Crystal  System  Theory  Remark  Desorption energy of the etch product [eV]
(-111) surface of HfF4  reaction HfH4* → Hf vacancy + HfH4(g) at a top Hf atom (originally bonded to 6 F), 1.78 nm² cell  r2SCAN+rVV10  not checked against measurements  4.04